| formula | space group | theory | result |
|---|---|---|---|
| ordered Mg0.8Zn0.2Pd3 | P4/mmm, #123 | r2SCAN | wavelength of the dip in reflectivity 620 nm; dip reflectance 57 % |
| CrCoZn2 | P4mm, #99 | r2SCAN | magnetic moment per atom 0.0 Bohr magnetons per atom |
| Cs4KMg3Br12 | Im-3m, #229 | r2SCAN+rVV10 | formation energy per atom -1.8 eV/atom |
| PbSCl | C2/m, #12 | r2SCAN+rVV10 | main component Vzz of the EFG tensor at Cl 2.96 ×10²¹ V/m²; EFG asymmetry parameter η at the Cl site 0.97; Cl quadrupolar coupling constant CQ (absolute value) 5.85 MHz; highest zero-field quadrupole resonance frequency of the Cl nuclei 3.35 MHz |
| K2LiCoF6 | Immm, #71 | r2SCAN+U | electron effective mass along the a axis 6.5 m₀ |
| C13H12BrF3O2 | P2_1, #4 | r2SCAN+rVV10 | nearest-neighbour H–O distance 0.98 Å; nearest-neighbour C–H distance 1.08 Å; nearest-neighbour C–O distance 1.22 Å; nearest-neighbour C–F distance 1.33 Å; minimum C–C interatomic distance 1.34 Å; nearest-neighbour C–Br distance 1.90 Å |
| Y2Ir3CuGe4 | P-4m2 | r2SCAN | Bader partial charge averaged over Y sites 1.81 e; Bader partial charge averaged over Ir sites -1.39 e; Bader partial charge averaged over Cu sites -0.02 e; Bader partial charge averaged over Ge sites 0.15 e |
| Ba3Ag2Al4 | C2/m | r2SCAN | 450 nm reflectance 50 %; 550 nm reflectance 45 %; 633 nm reflectance 48 %; 650 nm reflectance 48 % |
| Zr2NiP | Amm2 | r2SCAN | nearest-neighbour Ni–P distance 2.30 Å; nearest-neighbour Zr–P distance 2.70 Å; nearest-neighbour Zr–Ni distance 2.71 Å |
| Sr2RuPdN | P4/mmm, #123 | r2SCAN | plasma energy ħω_p 4.58 eV; root-mean-square Fermi velocity 5.34 ×10⁵ m/s; interconnect figure of merit ρλ 13.5 ×10⁻¹⁶ Ω m²; smallest intraband plasma frequency 3.44 eV; maximum plasma frequency 6.27 eV; ρλ product along the best axis 8.32 ×10⁻¹⁶ Ω m² |
| Li6CuB4O10 | P1, #1 | r2SCAN | electron effective mass at 20° from [1−10] 11 m₀; electron effective mass in a direction tilted 12 degrees from the perpendicular to the ab plane 38 m₀ |
| Cs3Ac3PuS8 | R-3m | r2SCAN+rVV10 | nearest-neighbour Pu–S distance 2.73 Å; nearest-neighbour Ac–S distance 2.97 Å; nearest-neighbour Cs–S distance 3.53 Å |
| Ag2BiZnF8 | P2/m, #10 | r2SCAN | density-of-states mass of conduction electrons 4.0 m₀; effective conduction band density of states (300 K) 2e+20 per cm³; separation between the lowest conduction band and the next one of the same spin 3.38 eV; energy distance to the bottom of the conduction band of opposite spin 3.17 eV; hole eff. mass 7.8 m₀; hole density-of-states effective mass 5.3 m₀ |
| V2WI12 | C2/m | r2SCAN+U+rVV10 | magnetic moment at the V site 2.02 μB; magnetic moment at the W site 1.54 μB |
| Sr4GaTaO8 | Cmmm | r2SCAN | hole effective mass along [100] 1.0 m₀; effective mass of holes in the b direction 2.0 m₀; c-axis hole effective mass 14 m₀ |
| Sr8Mn3RuO16 | I4/mmm, #139 | r2SCAN+U | modulus of rigidity 76.3 GPa; E 192 GPa; lateral contraction ratio ν 0.26; mass per unit volume 5.47 g/cm3; hydrostatic bulk modulus 133 GPa; universal anisotropy factor AU 0.04 |
| CsKPbCl4 | I4mm, #107 | r2SCAN shifted to the HSE06 gap + spin-orbit coupling | n∞ 1.80; high-frequency dielectric constant 3.23; RI at 589 nm 1.90; long-wavelength birefringence 0.052; Δn at 589 nm 0.121; direct absorption onset at α = 1 μm⁻¹ 2.55 eV |
| Tl2CuI3 | Pnnm, #58 | r2SCAN+rVV10 | c-axis hole effective mass 2.7 m₀; effective mass of holes in the b direction 3.4 m₀; hole effective mass along [100] 3.9 m₀ |
| TaNi12Sn3 | P4/mmm, #123 | r2SCAN | calculated band-gap energy 0.0 eV |
| Ba7Ca2Mn3Cr2O20 | C2/m, #12 | r2SCAN+U | density-of-states mass of conduction electrons 6.9 m₀; effective conduction band density of states (300 K) 4.6e+20 per cm³; separation between the lowest conduction band and the next one of the same spin 0.04 eV; hole eff. mass 14 m₀; hole density-of-states effective mass 7.9 m₀; effective density of states in the valence band at 300 K 5.5e+20 per cm³ |
| Ta5Mn4Ru | P4/mmm, #123 | r2SCAN | imaginary part of the dielectric constant due to interband transitions at 0.5 eV 23; imaginary part of the dielectric constant due to interband transitions at 0.75 eV 16; imaginary part of the dielectric constant due to interband transitions at 1 eV 16; imaginary part of the dielectric constant due to interband transitions at 1.25 eV 18; imaginary part of the dielectric constant due to interband transitions at 1.5 eV 23; imaginary part of the dielectric constant due to interband transitions at 2 eV 34 |
| HfZr2Ge2 | P4/mbm, #127 | r2SCAN | average interband ε₂ between 800 and 2500 nm 28 |
| CaAu4Zn2Ga | R-3m, #166 | r2SCAN | wavelength of the dip in reflectivity 520 nm; dip reflectance 66 % |
| Ca2Ni4ZnP3 | P-4m2, #115 | r2SCAN | Zn quadrupolar coupling constant CQ (absolute value) 0.490 MHz; highest zero-field quadrupole resonance frequency of the Zn nuclei 0.147 MHz |